First-principles data

Q: What does r2SCAN + spin-orbit coupling give for Pt₃TeO₈ in P6₃mc, No. 186?
A: The VB spin splitting is 11 meV, the linear-in-k valence-band spin-splitting parameter is 0.12 eV Å, the conduction-electron spin splitting is 41 meV and the conduction-band spin-splitting constant α is 0.24 eV Å.

Q: What does r2SCAN + spin-orbit coupling give for Rb₂K₃NaF₆ in C2/m, No. 12?
A: The VB spin splitting is 0.00 meV, the linear-in-k valence-band spin-splitting parameter is 0.00 eV Å, the conduction-electron spin splitting is 0.00 meV and the conduction-band spin-splitting constant α is 0.00 eV Å.

Q: What does r2SCAN + spin-orbit coupling give for SrCd(SO₄)₂ in P3̄, No. 147?
A: The VB spin splitting is 0.00 meV, the linear-in-k valence-band spin-splitting parameter is 0.00 eV Å, the conduction-electron spin splitting is 0.00 meV and the conduction-band spin-splitting constant α is 0.00 eV Å.

Q: What does r2SCAN + spin-orbit coupling give for Pb₂CuPaS₅ in Cmc2₁, No. 36?
A: The VB spin splitting is 0.00 meV, the conduction-electron spin splitting is 27 meV and the conduction-band spin-splitting constant α is 0.21 eV Å.

Q: What does r2SCAN + spin-orbit coupling give for Sb₃O₄F in Cc, No. 9?
A: The VB spin splitting is 0.00 meV, the conduction-electron spin splitting is 84 meV and the conduction-band spin-splitting constant α is 0.60 eV Å.

Q: What does r2SCAN + spin-orbit coupling give for WFeSn in F4̄3m, No. 216?
A: The VB spin splitting is 0.00 meV, the linear-in-k valence-band spin-splitting parameter is 0.08 eV Å, the conduction-electron spin splitting is 0.00 meV and the conduction-band spin-splitting constant α is 0.13 eV Å.

Q: What does r2SCAN + spin-orbit coupling give for RbNaMo₃O₁₀ in Pnma, No. 62?
A: The VB spin splitting is 0.00 meV, the linear-in-k valence-band spin-splitting parameter is 0.00 eV Å, the conduction-electron spin splitting is 0.00 meV and the conduction-band spin-splitting constant α is 0.00 eV Å.

Task: estimate the r2SCAN + spin-orbit coupling result for C₁₀H₁₂BrNO₄ in P1̄, No. 2.
Answer: VB spin splitting 0.00 meV, linear-in-k valence-band spin-splitting parameter 0.00 eV Å, conduction-electron spin splitting 0.00 meV and conduction-band spin-splitting constant α 0.00 eV Å

Q: What does r2SCAN + spin-orbit coupling give for CsSr2Br5 in Immm?
A: The VB spin splitting is 0.00 meV, the linear-in-k valence-band spin-splitting parameter is 0.00 eV Å, the conduction-electron spin splitting is 0.00 meV and the conduction-band spin-splitting constant α is 0.00 eV Å.

Q: What does r2SCAN + spin-orbit coupling give for MgHgS2 in P3m1?
A: The VB spin splitting is 4 meV, the linear-in-k valence-band spin-splitting parameter is 0.25 eV Å, the conduction-electron spin splitting is 0.00 meV and the conduction-band spin-splitting constant α is 0.11 eV Å.

Task: estimate the r2SCAN + spin-orbit coupling result for Pb₂OBrF in Cmme, No. 67.
Answer: VB spin splitting 0.00 meV, linear-in-k valence-band spin-splitting parameter 0.00 eV Å, conduction-electron spin splitting 0.00 meV and conduction-band spin-splitting constant α 0.00 eV Å

Task: estimate the r2SCAN + spin-orbit coupling result for MgAu₂F₁₂ in C2/c, No. 15.
Answer: VB spin splitting 0.00 meV, linear-in-k valence-band spin-splitting parameter 0.00 eV Å, conduction-electron spin splitting 0.00 meV and conduction-band spin-splitting constant α 0.00 eV Å

Task: estimate the r2SCAN + spin-orbit coupling result for Ba3HfS5 in I4/mcm.
Answer: VB spin splitting 0.00 meV, linear-in-k valence-band spin-splitting parameter 0.00 eV Å, conduction-electron spin splitting 0.00 meV and conduction-band spin-splitting constant α 0.00 eV Å

Q: What does r2SCAN + spin-orbit coupling give for RbLiLu₂O₄ in Cmcm, No. 63?
A: The VB spin splitting is 0.00 meV, the linear-in-k valence-band spin-splitting parameter is 0.00 eV Å, the conduction-electron spin splitting is 0.00 meV and the conduction-band spin-splitting constant α is 0.00 eV Å.

Q: What does r2SCAN + spin-orbit coupling give for Rb₄NaI₅ in R3̄m, No. 166?
A: The VB spin splitting is 0.00 meV, the linear-in-k valence-band spin-splitting parameter is 0.00 eV Å, the conduction-electron spin splitting is 0.00 meV and the conduction-band spin-splitting constant α is 0.00 eV Å.

Q: What does r2SCAN + spin-orbit coupling give for Tl₂MgHfO₆ in R3, No. 146?
A: The VB spin splitting is 19 meV, the linear-in-k valence-band spin-splitting parameter is 0.13 eV Å, the conduction-electron spin splitting is 0.00 meV and the conduction-band spin-splitting constant α is 0.09 eV Å.

Task: estimate the r2SCAN + spin-orbit coupling result for Rb₂LiPSe₄ in Fddd, No. 70.
Answer: VB spin splitting 0.00 meV, linear-in-k valence-band spin-splitting parameter 0.00 eV Å, conduction-electron spin splitting 0.00 meV and conduction-band spin-splitting constant α 0.00 eV Å

Q: What does r2SCAN + spin-orbit coupling give for Cs2Sc2ZrTe6 in C2/m?
A: The VB spin splitting is 0.00 meV, the linear-in-k valence-band spin-splitting parameter is 0.00 eV Å, the conduction-electron spin splitting is 0.00 meV and the conduction-band spin-splitting constant α is 0.00 eV Å.

Q: What does r2SCAN + spin-orbit coupling give for CsCu₃TiSe₄ in P2₁/m, No. 11?
A: The VB spin splitting is 0.00 meV, the linear-in-k valence-band spin-splitting parameter is 0.00 eV Å, the conduction-electron spin splitting is 0.00 meV and the conduction-band spin-splitting constant α is 0.00 eV Å.

Q: What does r2SCAN + spin-orbit coupling give for C6H4AgN3O3 in P-1?
A: The VB spin splitting is 0.00 meV, the linear-in-k valence-band spin-splitting parameter is 0.00 eV Å, the conduction-electron spin splitting is 0.00 meV and the conduction-band spin-splitting constant α is 0.00 eV Å.

Task: estimate the r2SCAN + spin-orbit coupling result for K₅SiO₄(OH) in C2/m, No. 12.
Answer: VB spin splitting 0.00 meV, linear-in-k valence-band spin-splitting parameter 0.00 eV Å, conduction-electron spin splitting 0.00 meV and conduction-band spin-splitting constant α 0.00 eV Å

Q: What does r2SCAN + spin-orbit coupling give for AsTeS2 in P1?
A: The VB spin splitting is 47 meV, the conduction-electron spin splitting is 32 meV and the conduction-band spin-splitting constant α is 0.83 eV Å.

Q: What does r2SCAN + spin-orbit coupling give for Cs3InBi2 in Ibam?
A: The VB spin splitting is 0.00 meV, the linear-in-k valence-band spin-splitting parameter is 0.00 eV Å, the conduction-electron spin splitting is 0.00 meV and the conduction-band spin-splitting constant α is 0.00 eV Å.

Q: What does r2SCAN + spin-orbit coupling give for NaLa(SeO₄)₂ in P1̄, No. 2?
A: The VB spin splitting is 0.00 meV, the linear-in-k valence-band spin-splitting parameter is 0.00 eV Å, the conduction-electron spin splitting is 0.00 meV and the conduction-band spin-splitting constant α is 0.00 eV Å.